Calculated properties

Task: estimate the PBEsol ΔSCF on r2SCAN geometries result for In on Hf's site next to Ti on Hf's site in monoclinic HfO2 in P21/c (charge -1, atom: O with 1 Ti at 1.83 Å, 1 Hf at 2.16 Å and 1 In at 2.17 Å, 1.8 Å from the defect) (remark: such values missed their lab check).
Answer: O 1s core-level shift relative to the same site in the perfect crystal -0.19 eV and O 1s core-level binding energy shift relative to the average over O sites in the perfect crystal -0.43 eV

Task: estimate the r2SCAN ΔSCF on r2SCAN+rVV10 geometries result for an F atom (bonded to S; F-S 1.65 Å; one of 2 alike) of intact adsorbed SF4 on Ir(111) with one fcc-bound O atom per four top-layer Ir atoms (2×2 periodicity) (coverage = 0.98/nm2) (remark: its lab check passed, but had no case like this; at best metastable, as a reacted form is lower).
Answer: binding energy of the F 1s photoemission line (zero at the Fermi level, calibrated using one measured line) 684.82 eV

Task: estimate the DFT-r2SCAN result for polar orthorhombic (Pca21) Hf0.5Zr0.5O2 with Sc on 6.25% of the cation sites and H on 3.12% of the anion sites (no applied stress, random alloy modelled by one Hf15Zr15Sc2O62H2 SQS, single-domain, axis convention: 1 the longest axis, 3 parallel to P on the fluorite-referenced branch) (remark: not checked against measurements).
Answer: elastic stiffness coefficient c11 (Voigt notation) 365 GPa, elastic stiffness coefficient c22 (Voigt notation) 390 GPa, elastic stiffness coefficient c33 (Voigt notation) 390 GPa, elastic stiffness coefficient c23 (Voigt notation) 128 GPa, elastic stiffness coefficient c13 (Voigt notation) 106 GPa and elastic stiffness coefficient c12 (Voigt notation) 138 GPa

Task: estimate the harmonic transition-state theory on rev-vdW-DF2 result for the reaction CH* → C* + H* on Al-terminated Al3Ti(110) precovered with 10.7 C per nm² (1.4 nm² cell) (remark: this method missed its lab check on clean surfaces' barriers; the surface itself rearranges; the layer rearranges into a lower form than its reference; an adsorbed state may be short-lived; the layer has a lower arrangement that the search missed; counts from the reactant's rearranged layer; may include a further rebuilding of the surface).
Answer: log10 of the forward rate constant in s⁻¹ at 200 °C -0.3, log10 of the forward rate constant in s⁻¹ at 300 °C 2.0 and log10 of the forward rate constant in s⁻¹ at 400 °C 3.7

Q: What does BEEF-vdW on rev-vdW-DF2 geometries give for an ordered monolayer of the carboxylic acid C7HF5O2 (R-COOH → RCOO* + ½ H2, R = pentafluorophenyl) on bare Ta(110) (remark: this kind of calculation missed its lab check; at one density or more, a carboxylate has bent over, and binds through its carbon too)?
A: The most favourable monolayer density in terms of energy per molecule (of 3.26, 3.72 and 4.35) is 3.26 molecules/nm².

Task: estimate the result of a mean-field microkinetic model on r2SCAN+rVV10//rev-vdW-DF2 (worse than guessing on published processes) for thermal ALD of CuAl2 on Al/Cu-terminated θ-CuAl2(101) from Cu(acac)2, then AlH(CH3)2 (doses: 10 Pa for 2 s then 100 Pa for 10 s, with 5 s purges, acac: acetylacetonate) (remark: this model missed its lab check; growth from the precursor alone may be false; the precursor already loosens a ligand as it lands; the model has no sink for the precursor's carbon, so any that stays limits growth; saturation is unsure, as dense layers rebuild the surface; the cycles deposit an excess of the co-reactant's metal, with solid C favoured; the co-reactant alone keeps depositing its own metal; not yet steady).
Answer: net growth per cycle of aluminum at a deposition temperature of 200 °C 120 atoms/nm² and net growth per cycle of copper at a deposition temperature of 200 °C 0.00 atoms/nm²

Q: What does DFT-HSE06 give for Mo on the Al site (MoAl) in InAl3As4 in P-43m (ordered alloy)?
A: The highest stable charge q is 1 e.

Q: What does RPBE ΔSCF on r2SCAN+rVV10 geometries give for a C atom (bonded to N and 2 C, and to W of the surface; C-N 1.41 Å, C-C 1.42 to 1.45 Å, C-surface W 2.20 Å) of intact adsorbed benzotriazole on bare (110)-oriented tungsten surface (coverage = 0.88/nm2) (remark: not checked against measurements)?
A: The core-level C 1s binding-energy shift (relative to C bonded to N and 2 C in gaseous benzotriazole, 1.38, 1.40 and 1.41 Å from its heavy neighbours, after adding the adsorbate-free surface's work function) is -0.95 eV.

Task: estimate the r2SCAN + harmonic transition-state theory result for He migration by the interstitial mechanism in Ti in P63/mmc (in the slowest direction, within the (001) plane) (remark: not checked against measurements).
Answer: log10 diffusivity (m²/s, T = 100 °C) -10.0, log10 diffusivity (m²/s, T = 400 °C) -8.1, log10 diffusivity (m²/s, T = 800 °C) -7.3, Arrhenius activation energy E_a of diffusion at 400 °C 0.31 eV and log10 D_0 (D_0 in m²/s, T = 400 °C) -5.8

Q: What does TASK on r2SCAN+rVV10 geometries give for a ferroelectric o-phase (Pca21) HfO2 (001) layer between two grounded Nb-terminated NbN (111) contacts (8-cation-layer film, NaCl-type NbN coherently strained to it, single domain, atomically abrupt interfaces, cubic fluorite as the polarization reference) (remark: not checked against measurements)?
A: The E_z in the film (+z along the out-of-plane polarization) is 5.1 MV/cm.

Task: estimate the DFT-HSE06 result for a near-interface Ga dangling bond (three As neighbours) with an extra Cl, HfO2 on GaAs(110) (GaAs side of interface 2, the lower (110) face of GaAs against HfO2, 0.9 Å in) (remark: one site in one model; the passivant also bonds to other atoms).
Answer: spin-only total magnetic moment of the supercell, charge state 0 0.00 μ_B, closest-neighbor bond length of the Cl atom, to Ga, charge state 0 2.248 Å and net atomic charge on the Cl atom from IAO population analysis, charge state 0 -0.28 e

Q: What does DFT-r2SCAN give for an O atom (bonded to 1 In, 1 Ga and 1 Zn; 3.07 Å from the defect) at an O vacancy holding two H (charge 0; as two H on metals; the missing O was bonded to 1 Ga and 3 Zn; nearest metals Zn at 1.9 Å, Zn at 2.0 Å, Zn at 2.5 Å, Ga at 3.2 Å and Zn at 3.3 Å) in amorphous In-Ga-Zn oxide (In:Ga:Zn = 2:1:3) (remark: such values missed their lab check; a learned potential made the glass)?
A: The ¹⁷O QCC (C_Q) is 5.71 MHz and the electric field gradient asymmetry parameter is 0.27.